Simulation summary

Fe3H6KO14Se2 (01-12) (space group R-3m), O-terminated, with 3 O beneath, from the bulk band edges / r2SCAN+U / CBM depth below vacuum 5.47 eV
Ca4Bi1.467P0.533O (space group I4/mmm), random solid solution / HSE06 hybrid DFT / calculated energy gap 1.57 eV
orthorhombic gadolinium molybdate, V_{Mo} (q = 0), 4c position, (x, y, z) = (0.01, 0.21, 0.38), molybdenum-rich environment / r2SCAN meta-GGA / ΔE_f 11.64 eV
AuS2Y (space group R-3m), Mg_{Y}, Δμ at the growth limit of lowest defect ΔH_f / r2SCAN+rVV10 with HSE06 band edges / formation energy at the VBM for charge state 0 1.38 eV / formation energy at the VBM for charge state -1 1.46 eV
CdZnSi2P4 (space group I-4), Nd on Cd's site / HSE06 hybrid DFT (remark: 4f levels left out) / E(+/0) - E_VBM 1.86 eV / E_CBM - E(+/0) 0.27 eV
tetragonal Ge3Nb5 (101), terminated by half a plane of Nb, with Ge beneath / r2SCAN meta-GGA / surface energy 2.30 J m-2
Pt2Ta (110) (space group Cmcm), Pt-terminated, with Ta beneath / r2SCAN meta-GGA / E_vac − E_F 4.11 eV
FePd2 (101) (space group I4/mmm), terminated by half a plane of Fe, with Pd beneath / r2SCAN meta-GGA / surface energy 1.87 J m-2
FeHfSbO6 (space group P42nm), (100) surface, ending in 3 O over FeHfSb / r2SCAN+U / local magnetic moment of the topmost Fe atoms 3.81 μB
AgAlHg2Te4 (space group I-42m), Hg_{Al}, Δμ at the growth limit of lowest defect ΔH_f / r2SCAN+rVV10 with HSE06 band edges / midgap formation energy 0.35 eV
brannerite-type zinc metavanadate, Al_{Zn} / HSE06 hybrid DFT (remark: further charges may be stable) / ZPL energy for hole capture by the 0 charge state 2.52 eV / relaxation energy E_rel (hole capture, initial charge 0) 1.08 eV / average vibrational quantum for hole capture by a center of charge 0 76 meV / classical activation energy for non-radiative capture of a hole by the defect with charge 0 0.48 eV / luminescence band maximum for radiative capture of a hole by the defect with charge 0 1.44 eV / photoluminescence linewidth at room temperature for recombination of a valence-band hole with the defect in charge state 0 0.71 eV
CoPd3 (001) (space group P4/mmm), Pd-terminated, with Co beneath / r2SCAN meta-GGA / E_vac − E_F 4.74 eV
YB3O6 (yttrium metaborate) (space group Ibam), (100)-oriented surface, terminated by 2 O, with B beneath, from the bulk band edges / r2SCAN meta-GGA / CBM depth below vacuum 1.33 eV
Ca4O6Pt (01-12) (space group R-3c), terminated by half a plane of O, with half a plane of PtO and Ca beneath / r2SCAN meta-GGA / surface energy 1.81 J m-2
ottemannite tin sesquisulfide, Br_{S}, 4c site at fractional coordinates (0.28, 0.25, 0.71), growth optimized for forming this defect / r2SCAN+rVV10 with HSE06 band edges / formation energy at the VBM for charge state +1 -0.09 eV / formation energy at the VBM for charge state -1 1.83 eV
CuNi3Si2Sr2 (10-10) (space group P3m1), terminated by half a plane of SrNi2, with 2 Si beneath / r2SCAN meta-GGA / E_vac − E_F 3.28 eV
AgCoS2 (01-12) (space group R-3m), S-terminated, with AgCo beneath, from the bulk band edges / r2SCAN meta-GGA / ionisation energy 5.59 eV
Bi2WO6 (BWO) (space group Pca2_1), V_{O}, site 4a: 0.24 0.5 0.78 / r2SCAN with HSE06 band edges (remark: further charges may be stable) / photoluminescence linewidth at room temperature for recombination of a valence-band hole with the defect in charge state 0 0.55 eV
Mo4O15Y2 (space group P2_1/c), O_{i} / HSE06 hybrid DFT / E(2+/0) - E_VBM 1.57 eV / E_CBM - E(2+/0) 3.23 eV / E(0/−) - E_VBM 3.09 eV / E_CBM - E(0/−) 1.70 eV / E(−/2−) - E_VBM 3.29 eV / E_CBM - E(−/2−) 1.51 eV
α-Co3Sn2 (001), Sn-terminated, with 3 Co beneath / r2SCAN meta-GGA / perpendicular relaxation of the outermost tin atoms away from the slab's central plane 0.13 angstrom
GeTi3 (101) (space group I-4), Ti-terminated, with Ti and Ti beneath / r2SCAN meta-GGA / E_vac − E_F 3.54 eV
BeHgSe2 (101) (space group I-42d), terminated by half a plane of Se, with Hg beneath, from the bulk band edges / HSE06 hybrid DFT / CBM depth below vacuum 4.54 eV
Sn4As3 (space group R-3m), (10-11) surface, ending in Sn over As and As and, on the other side, ending in Sn over As and Sn / r2SCAN+rVV10 / average surface energy 0.62 J m-2 / average isotropic surface stress (positive = tensile) 0.7 N/m
YP5O14 (space group C2/c), S on O's site, site 8f at 0.08 0.07 0.09 / r2SCAN with HSE06 band edges (remark: further charges may be stable) / emission FWHM at room temperature for electron capture in charge state +1 0.81 eV